Computed values

We ran RPBE//rev-vdW-DF2 on splitting of chemisorbed HBr into bromine and hydrogen adatoms on Mo(110) pre-covered by bromine at 3.6 atoms/nm² (simulation cell of 1.12 nm² in the surface plane) (remark: the saddle is mainly another motion than the bond's breaking) and found that its reverse E$_a$ relative to isolated adsorbed products is 2.29 eV.
When the reaction SiH4* → SiH3* + H* on Ru(0001) precovered with 7.9 O per nm² (1.02 nm² cell) is calculated with r2SCAN+rVV10//rev-vdW-DF2 (remark: the same calculation in rev-vdW-DF2 missed its lab check on clean surfaces' barriers; the top lies below the separated reactants or products), the reverse E$_a$ relative to isolated adsorbed products is -0.01 eV and the E$_{TS}$ relative to the gas-phase reactant is -2.26 eV.
When the dissociation step *CHC(C)O → *CCO + *CH on O/Rh(211) with 16.9 O atoms per nm² already on the surface (simulation cell of 1.07 nm² in the surface plane) is calculated with r2SCAN+rVV10//rev-vdW-DF2 (remark: the same calculation in rev-vdW-DF2 missed its lab check on clean surfaces' barriers; the surface itself rearranges; an adsorbed state may be short-lived; the layer rearranges into a lower form than its reference; the layer has a lower arrangement that the search missed; the energy of spin polarization is rev-vdW-DF2's; the layer rearranges into a higher form than its reference, and a lower one may exist; may include a further rebuilding of the surface; the layer is metastable; the slab's lower magnetic state isn't used), the reverse E$_a$ relative to isolated adsorbed products is 1.70 eV.
When the reaction Ni(CH2CHCH2)(Cp)* → Ni(cyclo[CCHCHCHCH])(CH2CHCH2)* + H* on Al/Ni-terminated NiAl(110) precovered with 3.2 I per nm² (0.94 nm² cell) is calculated with rev-vdW-DF2 (remark: this method missed its lab check on clean surfaces' barriers; the layer rearranges into a higher form than its reference, and a lower one may exist), the reverse E$_a$ relative to isolated adsorbed products is 1.41 eV.
When hydrogen transfer to the surface (SiH$_2$Cl$_2$* → SiHCl$_2$* + H*) on Si-terminated C54-TiSi$_2$(111) with an initial Cl adatom density of 10.3 nm⁻² (simulation cell of 1.36 nm² in the surface plane) is calculated with r2SCAN+rVV10//rev-vdW-DF2 (remark: the same calculation in rev-vdW-DF2 missed its lab check on clean surfaces' barriers; the surface itself rearranges; the layer rearranges into a higher form than its reference, and a lower one may exist; an adsorbed state may be short-lived; the layer rearranges into a lower form than its reference; the layer has a lower arrangement that the search missed; counts from the reactant's rearranged layer; the top may be too high, as its layer is in a higher form than the reactant's; may include a further rebuilding of the surface), the reverse E$_a$ relative to isolated adsorbed products is 1.83 eV.
When the reaction OH* → H* + O* on Co/Si-terminated CoSi(100) precovered with 15.4 Si per nm² (simulation cell of 1.17 nm² in the surface plane) is calculated with RPBE//rev-vdW-DF2 (remark: the surface itself rearranges; the layer rearranges into a higher form than its reference, and a lower one may exist; the barrier may be too high, as the path starts above the reactants' lowest state), the reverse E$_a$ relative to isolated adsorbed products is 1.93 eV.
We ran rev-vdW-DF2 on splitting of chemisorbed HF into fluorine and hydrogen adatoms on Ir(111) pre-covered by fluorine at 7.8 atoms/nm² (simulation cell of 1.03 nm² in the surface plane) (remark: this method missed its lab check on clean surfaces' barriers; only an estimate, as no saddle converged; a reactant or product has no intact minimum) and found that its reverse E$_a$ relative to isolated adsorbed products is 0.57 eV, its E$_{TS}$ relative to the gas-phase reactant is 0.48 eV and its E$_{TS}$(covered) − E$_{TS}$(clean), both relative to the gas phase is 0.15 eV.
When the reaction Al(CH3)2Cl* → Al(CH3)2* + Cl* on Al-terminated θ-CuAl2(001) precovered with 21.9 Cu per nm² (1.46 nm² cell) is calculated with r2SCAN+rVV10//rev-vdW-DF2 (remark: the same calculation in rev-vdW-DF2 missed its lab check on clean surfaces' barriers; the surface itself rearranges; the layer rearranges into a lower form than its reference; an adsorbed state may be short-lived; the layer has a lower arrangement that the search missed; the barrier may be too high, as the path starts above the reactants' lowest state; counts from the reactant's rearranged layer; the top may be too high, as its layer is in a higher form than the reactant's; the layer is metastable), the reverse E$_a$ relative to isolated adsorbed products is 0.53 eV.
When CHCHCHCC(ads) → CHCHCH(ads) + C2(ads) on CoSi$_2$(111) (Si termination, Si precoverage 16.1 nm⁻²) (simulation cell of 1.12 nm² in the surface plane) is calculated with rev-vdW-DF2 (remark: this method missed its lab check on clean surfaces' barriers; the surface itself rearranges; the products may have a lower form, or attract), the reverse E$_a$ relative to isolated adsorbed products is 0.06 eV.
We ran optB88-vdW//rev-vdW-DF2 on the reaction SiCl2SiCl3* → SiCl3* + SiCl2* on Si-terminated tetragonal MoSi2(112) precovered with 7.3 N per nm² (simulation cell of 1.24 nm² in the surface plane) (remark: the same calculation in rev-vdW-DF2 missed its lab check on clean surfaces' barriers; the surface itself rearranges; the layer rearranges into a lower form than its reference; the layer has a lower arrangement that the search missed; may include a further rebuilding of the surface; a lower path, on which other bonds change too, may exist) and found that its reverse E$_a$ relative to isolated adsorbed products is 1.53 eV.